Simulation summary

PdCu₃ [P6₃/mmc], neutral H interstitial (Hᵢ), 24-atom supercell | r2SCAN+rVV10 | DOS near E_F (about ±0.4 eV): 0.284 states/eV per atom
ordered HfSe₁.₅Te₀.₅ [P3m1], P incorporated on the Te sublattice (PTe) (site 1 of 2), 1/8 substitution | SG4 | DOS near E_F (about ±0.4 eV): 0.186 states/eV per atom
Na₆CdGe₂ [C2/m], neutral Cd vacancy defect (VCd), 36-atom supercell | MS-B86bl | DOS near E_F (about ±0.4 eV): 0.337 states/eV per atom
HfIn₂ [P4/mmm], Ge incorporated on the In sublattice (GeIn), 1/16 substitution | r2SCAN+D3(BJ)-ATM+SOC | DOS near E_F (about ±0.4 eV): 0.631 states/eV per atom
TiSn₂PtS₈ [P2/m], neutral S-on-Sn antisite (SSn) (site 1 of 2), 24-atom supercell | rVV10 | DOS near E_F (about ±0.4 eV): 0.224 states/eV per atom
Ti₁₁NbNi₁₂Ag₆ [Amm2] | PBEsol | DOS near E_F (about ±0.4 eV): 0.853 states/eV per atom
Ca2Zn2In [P4/mbm] | HSE06 | DOS near E_F (about ±0.4 eV): 0.472 states/eV per atom
TaSn₂ [I4/mcm], Ga incorporated on the Sn sublattice (GaSn), 1/16 substitution | PBEsol | DOS near E_F (about ±0.4 eV): 0.532 states/eV per atom